tetragonal Co4CaP2 (P42/mnm), substitutional Zr on the Ca site, 1 in 4 / LDA / electronic DOS in a window of about ±0.4 eV centered on the Fermi energy 1.035 states/eV per atom
Ni4AuAl3 (P4/mmm), Zn substituting for Al (site 1 of 3), 1 in 12 / r2SCAN / electronic DOS in a window of about ±0.4 eV centered on the Fermi energy 0.457 states/eV per atom
tetragonal AgPd12Y3 (P4/mmm) / HSEsol / electronic DOS in a window of about ±0.4 eV centered on the Fermi energy 0.414 states/eV per atom
MgNbPd6 (P4/mmm) / LDA / electronic DOS in a window of about ±0.4 eV centered on the Fermi energy 0.558 states/eV per atom
W3P (C2), Te substituting for P, 1 in 8 / LDA / electronic DOS in a window of about ±0.4 eV centered on the Fermi energy 0.630 states/eV per atom
tetragonal Al2RuNiLa (P4/nmm) / PBEsol / electronic DOS in a window of about ±0.4 eV centered on the Fermi energy 0.714 states/eV per atom
TiMoC (R3m), S substituting for C (site 2 of 2), 1 in 8 / r2SCAN+SOC / electronic DOS in a window of about ±0.4 eV centered on the Fermi energy 0.678 states/eV per atom
Zr5Pb3Te (P63/mcm), Ti substituting for Zr (8-fold site), 1 in 20 / PBEsol / electronic DOS in a window of about ±0.4 eV centered on the Fermi energy 0.525 states/eV per atom
hexagonal FeY6Sb2 (P-62m) / HISS / electronic DOS in a window of about ±0.4 eV centered on the Fermi energy 0.479 states/eV per atom / spin polarization P close to the Fermi level 7.35 % / largest single-site spin moment (m_max) 2.720 μ_B
hexagonal CuY3Mg3Si2 (P-62m), neutral Cu on the Y site, 27-atom cell / HSE06 / electronic DOS in a window of about ±0.4 eV centered on the Fermi energy 0.249 states/eV per atom
tetragonal U3Si (I4/mcm) / r2SCAN+SOC / electronic DOS in a window of about ±0.4 eV centered on the Fermi energy 1.978 states/eV per atom
cubic Co4RuNb (F-43m), substitutional Ir on the Co site, 1 in 16 / HISS (remark: doubtful: the cells may be in different spin or electronic states, so their differences needn't come from the stated change) / electronic DOS in a window of about ±0.4 eV centered on the Fermi energy 0.346 states/eV per atom / spin polarization P close to the Fermi level -9.92 % / total spin moment per cell 33.07 μ_B / largest single-site spin moment (m_max) 2.186 μ_B